DFT results

LaZn4 (space group Cmcm), neutral La vacancy (VLa), supercell of 30 atoms; r²SCAN; density of states within about 0.4 eV of the Fermi level 0.567 states/eV per atom